{"compound": "triclinic Co8(AsPO7)(P2O7)3", "space_group": "P1", "method": "r2SCAN+U", "remark": "the crystal is unstable", "energy to give off O2 [eV per molecule]": 2.42}